Simulation summary

- product complex of the gas-phase ligand exchange Rh(acac)(cod) + SiH3N(CH3)2 → Rh(N(CH3)2)(cod) + SiH3OC(CH3)(CHC(CH3)(O)), singlet; acac: acetylacetonate, cod: 1,5-cyclooctadiene: ωB97X-D3(BJ) Si-O distance (bond that the reaction forms) 1.85 Å, Si-O Mayer bond order (bond that the reaction forms) 1.31
- the first transition state in the aqueous cleavage of the Si-O bond of Si(OH)3-OB(OH)3⁻ (a cluster model of borosilicate glass) by HO2⁻ (keeping its O-O bond), 3 further explicit waters, etchant at 1 mol/L, associative path; at this point: Si-O forms: B3LYP-D4/C-PCM (remark: continuum solvation is poor at so high a charge) Si-O distance (bond to the leaving group) 1.634 Å, magnitude of the imaginary frequency 200 cm-1, Si-O distance (forming bond) 2.307 Å, angle between the forming bond and the bond to the leaving group 81 degrees
- the second transition state in the aqueous cleavage of the Si-O bond of Si(OH)3-OH by acid hydrolysis with H3O⁺, 6 further explicit waters, etchant at 1 mol/L, associative path; at this point: H transfer: B3LYP-D4/C-PCM Si-O distance (bond to the leaving group) 1.872 Å, magnitude of the imaginary frequency 552 cm-1
- first intermediate in the aqueous cleavage of the Si-O bond of Si(NH2)(OH)2-OSiH3 (a cluster model of silicon oxynitride) by H3PO4 with H3O⁺, 3 further explicit waters, etchant at 1 mol/L, its parts already together, associative path; at this point: adduct: B3LYP-D4/C-PCM Si-O distance (bond to the leaving group) 1.663 Å
- second transition state in the aqueous cleavage of the Si-O bond of Si(OSiH3)(CH3)2-OSiH3 (a cluster model of a low-k organosilicate) by OH⁻ with N(CH3)4⁺, 3 further explicit waters, etchant at 1 mol/L, its parts already together, associative path; at this point: Si-O breaks: B3LYP-D4/C-PCM Si-O distance (bond to the leaving group) 2.322 Å, magnitude of the imaginary frequency 134 cm-1
- third transition state in the aqueous cleavage of the Si-O bond of Si(OH)3-OC2H5 (a cluster model of deposited SiO2) by water (helped by H3PO4), 3 further explicit waters, etchant at 1 mol/L, associative path; at this point: Si-O breaks: B3LYP-D4/C-PCM Si-O distance (bond to the leaving group) 2.248 Å, magnitude of the imaginary frequency 124 cm-1
- fourth transition state in the aqueous cleavage of the Si-O bond of Si(NH2)(OH)2-OSiH3 (a cluster model of silicon oxynitride) by H2F3⁻, 3 further explicit waters, etchant at 1 mol/L, associative path; at this point: Si-O breaks: B3LYP-D4/C-PCM Si-O distance (bond to the leaving group) 2.387 Å, magnitude of the imaginary frequency 82 cm-1
- fourth TS on the aqueous pathway for OH⁻-induced Si–O bond cleavage in the SiF$_{3}$–OSi(OH)$_{3}$ cluster representing SiO$_{2}$, 4 further explicit waters, etchant at 1 mol/L, associative path; at this point: Si-O breaks and 2 H transfers: B3LYP-D4/C-PCM Si-O distance (bond to the leaving group) 1.898 Å, magnitude of the imaginary frequency 475 cm-1
- first activated complex in the rupture of the Si-O bond of the SiGe model cluster Si(GeH$_{3}$)$_{3}$-OH by the combined action of HF and H$_{3}$O⁺ in aqueous medium, 3 further explicit waters, etchant at 1 mol/L, its parts already together, associative path; at this point: Si-F forms and H transfer: B3LYP-D4/C-PCM Si-O distance (bond to the leaving group) 1.842 Å, magnitude of the imaginary frequency 185 cm-1, Si-F distance (forming bond) 2.290 Å, angle between the forming bond and the bond to the leaving group 176 degrees
- the second transition state in the aqueous cleavage of the Si-O bond of SiH(GeH3)2-OH (a cluster model of SiGe) by HF, 3 further explicit waters, etchant at 1 mol/L, associative path; at this point: Si-O breaks and 2 H transfers: B3LYP-D4/C-PCM Si-O distance (bond to the leaving group) 1.893 Å, magnitude of the imaginary frequency 354 cm-1
- first transition state in the aqueous cleavage of the Si-O bond of Si(OSiH3)2(O⁻)-OSiH3 (a cluster model of SiO2 in an alkali) by water, 3 further explicit waters, in pure water, associative path; at this point: Si-O forms and H transfer: B3LYP-D4/C-PCM Si-O distance (bond to the leaving group) 1.670 Å, magnitude of the imaginary frequency 156 cm-1, Si-O distance (forming bond) 2.429 Å, angle between the forming bond and the bond to the leaving group 174 degrees
- the fourth transition state in the aqueous cleavage of the Si-O bond of SiF3-OSiH3 (a cluster model of SiO2) by HF, 4 further explicit waters, etchant at 1 mol/L, associative path; at this point: Si-O breaks: B3LYP-D4/C-PCM Si-O distance (bond to the leaving group) 3.201 Å, magnitude of the imaginary frequency 62 cm-1
- fourth first-order saddle point for rupture of the Si-O bond of the SiF$_{3}$-OSiH$_{3}$ cluster (a model of SiO$_{2}$) by F⁻ in aqueous solution, 4 further explicit waters, etchant at 1 mol/L, associative path; at this point: H transfer: B3LYP-D4/C-PCM Si-O distance (bond to the leaving group) 1.843 Å, magnitude of the imaginary frequency 530 cm-1
- intermediate in the aqueous cleavage of the Si-O bond of Si(OSiH3)2(OH)-OH (a cluster model of SiO2) by HF with HCl, 3 further explicit waters, etchant at 1 mol/L, its parts already together, associative path; at this point: adduct: B3LYP-D4/C-PCM Si-O distance (bond to the leaving group) 1.877 Å, Si-F distance (new bond) 1.709 Å, angle between the new bond and the bond to the leaving group 179 degrees
- transition state 2 of the aqueous-phase Si(OH)$_{3}$-OSi(OH)$_{2}$F + H$_{3}$PO$_{4}$ reaction (Si–O scission, cluster model of SiO$_{2}$), 3 further explicit waters, etchant at 1 mol/L, associative path; at this point: H transfer: B3LYP-D4/C-PCM Si-O distance (bond to the leaving group) 1.659 Å, magnitude of the imaginary frequency 474 cm-1
- the third transition state in the aqueous cleavage of the Si-O bond of Si(CH3)2(OH)-OSi(OH)3 (a cluster model of a low-k organosilicate) by HF with H3PO4, 3 further explicit waters, etchant at 1 mol/L, its parts already together, associative path; at this point: Si-O breaks and H transfer: B3LYP-D4/C-PCM Si-O distance (bond to the leaving group) 2.035 Å, magnitude of the imaginary frequency 695 cm-1
- second transition state in the aqueous cleavage of the Si-O bond of Si(OH)3-OH by HF, 4 further explicit waters, etchant at 1 mol/L, associative path; at this point: H transfer: B3LYP-D4/C-PCM Si-O distance (bond to the leaving group) 1.798 Å, magnitude of the imaginary frequency 482 cm-1
- second intermediate in the aqueous cleavage of the Si-O bond of SiF3-OAl(OH)2(H2O) (a cluster model of a silicate of Al) by acid hydrolysis with H3O⁺, 3 further explicit waters, etchant at 1 mol/L, associative path; at this point: adduct: B3LYP-D4/C-PCM Si-O distance (bond to the leaving group) 1.791 Å
- third transition state in the aqueous cleavage of the Si-O bond of SiF3-OSn(OH)3 (a cluster model of a silicate of Sn) by HF2⁻, 3 further explicit waters, etchant at 1 mol/L, associative path; at this point: Si-O forms and H transfer: B3LYP-D4/C-PCM Si-O distance (bond to the leaving group) 1.716 Å, magnitude of the imaginary frequency 90 cm-1, Si-O distance (forming bond) 2.932 Å, angle between the forming bond and the bond to the leaving group 71 degrees
- the third intermediate in the aqueous cleavage of the Si-O bond of SiF3-OAl(OH)3⁻ (a cluster model of a silicate of Al) by F⁻, 3 further explicit waters, etchant at 1 mol/L, associative path; at this point: adduct: B3LYP-D4/C-PCM (remark: continuum solvation is poor at so high a charge) Si-O distance (bond to the leaving group) 1.871 Å
- first intermediate in the aqueous cleavage of the Si-O bond of SiF3-OZr(OH)3 (a cluster model of a silicate of Zr) by OH⁻, 3 further explicit waters, etchant at 1 mol/L, associative path; at this point: adduct: B3LYP-D4/C-PCM Si-O distance (bond to the leaving group) 1.623 Å
- transition state 2 of the aqueous-phase Si(GeH$_{3}$)$_{3}$-OH + HF reaction (Si–O scission, cluster model of SiGe), 3 further explicit waters, etchant at 1 mol/L, associative path; at this point: Si-O breaks and 2 H transfers: B3LYP-D4/C-PCM Si-O distance (bond to the leaving group) 1.890 Å, magnitude of the imaginary frequency 414 cm-1
- 3rd TS of Si-O scission in SiO$_{2}$ wet etching (etchant HF, water solvent, cluster model Si(OH)$_{3}$-OSi(OH)$_{3}$), 6 further explicit waters, etchant at 1 mol/L, associative path; at this point: Si-O breaks: B3LYP-D4/C-PCM Si-O distance (bond to the leaving group) 2.267 Å, magnitude of the imaginary frequency 134 cm-1
- first intermediate in the aqueous cleavage of the Si-O bond of Si(OH)3-OH by H3PO4, 4 further explicit waters, etchant at 1 mol/L, associative path; at this point: adduct: B3LYP-D4/C-PCM Si-O distance (bond to the leaving group) 1.660 Å